First-principles data

Compound & Space group & Functional & Enthalpy of formation [eV atom⁻¹] & observed \\
\hline
Ca$_{2}$H$_{2}$S$_{3}$ & R$\bar{3}$m & r2SCAN & -1.44 & - \\
Pd$_{2}$ZrAl & P6$_{3}$/mmc & r2SCAN & -0.85 & - \\
LiSr$_{2}$Cu$_{3}$Se$_{4}$ & Pmn2$_{1}$ & r²SCAN+rVV10 & -1.19 & - \\
YTaC$_{2}$ & R$\bar{3}$m & r2SCAN & -0.63 & - \\
ZrPS & Immm & PBE & -1.31 & - \\
CaZn25S26 & R3 & r2SCAN & -1.01 & - \\
ScSn$_{2}$ & I4$_{1}$/amd & r2SCAN & -0.43 & - \\
YSF (yttrium sulfide fluoride) & P6$_{3}$mc & r²SCAN+D4 & -3.34 & - \\
HfPdPb & P4mm & r²SCAN+rVV10 & -0.39 & - \\
Hf5Ir2Pt9 & C2/m & r2SCAN & -1.04 & - \\
ordered MoSe$_{0.5}$S$_{1.5}$ & P3m1 & r²SCAN+D4 & -0.93 & - \\
NaPt$_{3}$P & P4/nmm & r2SCAN & -0.55 & - \\
RaTh$_{2}$Au$_{2}$Si$_{4}$ & P$\bar{6}$m2 & PBE & -0.67 & - \\
In$_{2}$Ge$_{3}$Te$_{3}$O$_{18}$ & P321 & r2SCAN & -1.26 & - \\
Th$_{2}$TcCuSb$_{4}$ & P$\bar{4}$m2 & PBEsol & -0.47 & - \\
TlBiMoO6 & Fmm2 & r²SCAN+U & -1.45 & - \\
Pb$_{4}$Hf$_{2}$Ta$_{2}$O$_{13}$ & Imm2 & r²SCAN+rVV10 & -2.71 & - \\
CeThN2BrCl & P4mm & r2SCAN & -2.19 & - \\
α-tin(II) sulfide & - & r²SCAN+rVV10 & -0.52 & formation enthalpy -100 kJ/mol, or -0.5182 eV/atom (298 K) \\
polar Dion–Jacobson phase CsNdNb$_{2}$O$_{7}$ & - & r2SCAN & -3.08 & - \\
ZrTi$_{2}$B$_{6}$ & P6/mmm & r2SCAN & -1.06 & - \\
TiMo$_{2}$Si$_{6}$ & C222 & r2SCAN & -0.47 & - \\
RaIr$_{2}$ & P6/mmm & PBE & 0.04 & - \\
Zr6Au2O & P21/c & r2SCAN & -0.94 & - \\